Simulation summary

With r2SCAN+D3(BJ), we obtain for an ultrathin sheet of In$_{7}$GaSe$_{5}$S$_{3}$ (Pm) (2 layers) (remark: doubtful) an E$_{vac}$ − E$_{VBM}$ of 5.89 eV.
With r2SCAN meta-GGA, we obtain for a KNaTeBr$_{6}$(11$\bar{2}$0) slab (P312) (14.7 Å film) an E$_{vac}$ − E$_{VBM}$ of 6.30 eV.
Calculations on a (10$\bar{1}$0)-oriented surface of cesium magnesium iodide (CsMgI$_{3}$) (P6$_{3}$/mmc) (14.1 Å film) with DFT-LDA yield an E$_{vac}$ − E$_{VBM}$ of 5.49 eV.
Calculations on the (010) surface of Y2ScAlO6 (P21/c) (5.5 Å film) with HSE06 hybrid DFT yield an E$_{vac}$ − E$_{VBM}$ of 6.69 eV.
With TASK, we obtain for a (100) film of BaAl2S4 (about 8 Å thick (on the ordered crystal's own axes)) an E$_{vac}$ − E$_{VBM}$ of 6.70 eV.
Calculations on an In$_{2}$GaNSb$_{2}$(11$\bar{2}$0) slab (P3m1) (4.1 Å film) with sX-LDA (remark: doubtful: this k-mesh is coarse for a metal) yield an E$_{vac}$ − E$_{VBM}$ of 5.57 eV.
Calculations on a Pb$_{3}$CdSeTe$_{3}$(010) slab (Cm) (4.4 Å film) with DFT-LDA yield an E$_{vac}$ − E$_{VBM}$ of 5.04 eV.
Calculations on a Ge$_{3}$SeTe$_{2}$(11$\bar{2}$0) slab (P3m1) (10.2 Å film) with DFT-LDA yield an E$_{vac}$ − E$_{VBM}$ of 5.09 eV.
Calculations on a (100)-oriented surface of indium tantalum oxide (InTaO$_{3}$) (C2/m) (9.5 Å film) with DFT-LDA yield an E$_{vac}$ − E$_{VBM}$ of 5.56 eV.
Calculations on a (001)-oriented surface of indium tin oxide (In$_{2}$SnO$_{5}$) (Cmcm) (10.5 Å film) with SG4 yield an E$_{vac}$ − E$_{VBM}$ of 6.39 eV.
With r2SCAN+rVV10, we obtain for an ordered Cd$_{0.5}$Zn$_{0.5}$O(100) slab (Pna2$_{1}$) (14.7 Å film) an E$_{vac}$ − E$_{VBM}$ of 5.68 eV.
Calculations on a (11$\bar{2}$0)-oriented surface of cesium rubidium gold chloride (CsRbAuCl) (R3m) (14.4 Å film) with MS0 yield an E$_{vac}$ − E$_{VBM}$ of 4.65 eV.
Calculations on neutral $\mathrm{V_{Sb}}$ (3-fold site) in a sheet of Sb$_{2}$S$_{3}$ (30-atom cell) with DFT (PBEsol) (remark: doubtful: the cell isn't fully relaxed) yield an E$_{vac}$ − E$_{VBM}$ of 5.53 eV.
Calculations on an ultrathin sheet of TiSn$_{2}$S$_{2}$Se$_{4}$ (C2/m) (2 layers) with HISS yield an E$_{vac}$ − E$_{VBM}$ of 6.49 eV.
Calculations on a K$_{2}$MgGeS$_{4}$(100) slab (I$\bar{4}$2m) (3.8 Å film) with mBEEF yield an E$_{vac}$ − E$_{VBM}$ of 6.31 eV.
With DFT (PBEsol), we obtain for a CdSiP$_{2}$(110) slab (I$\bar{4}$2d) (6.0 Å film) an E$_{vac}$ − E$_{VBM}$ of 5.39 eV.
With HSE06 hybrid DFT, we obtain for a (010)-oriented surface of indium gallium aluminum antimonide (InGa$_{2}$Al$_{2}$Sb$_{5}$) (Cm) (8.8 Å film) an E$_{vac}$ − E$_{VBM}$ of 5.06 eV.
With DFT-LDA, we obtain for the (110) surface of SrPb2F6 (Immm) (10.1 Å film) an E$_{vac}$ − E$_{VBM}$ of 6.95 eV.
With r2SCAN+rVV10, we obtain for a NiSiO$_{3}$(001) slab (C2/c) (9.7 Å film) (remark: doubtful: the cells may differ in a second way, such as a distortion that only some of them made, so their differences needn't come from the stated change) an E$_{vac}$ − E$_{VBM}$ of 6.48 eV.
Calculations on a (010)-oriented surface of calcium yttrium silver sulfide (CaYAgS$_{3}$) (P2$_{1}$/m) (7.8 Å film) with DFT-LDA yield an E$_{vac}$ − E$_{VBM}$ of 5.47 eV.
With HSE06 hybrid DFT, we obtain for a Cd$_{2}$Zn$_{3}$S$_{4}$Se(100) slab (I$\bar{4}$m2) (7.9 Å film) an E$_{vac}$ − E$_{VBM}$ of 6.48 eV.
With DFT-LDA, we obtain for the (100) surface of Cd4ZnTe5 (I-4) (20.2 Å film) an E$_{vac}$ − E$_{VBM}$ of 5.27 eV.
Calculations on a B$_{5}$As$_{3}$Sb$_{2}$(100) slab (C2) (7.8 Å film) with HSE06 hybrid DFT yield an E$_{vac}$ − E$_{VBM}$ of 5.51 eV.
With DFT (PBEsol), we obtain for a (110)-oriented surface of lithium calcium bromide (Li$_{2}$CaBr$_{4}$) (C2/m) (8.1 Å film) an E$_{vac}$ − E$_{VBM}$ of 7.06 eV.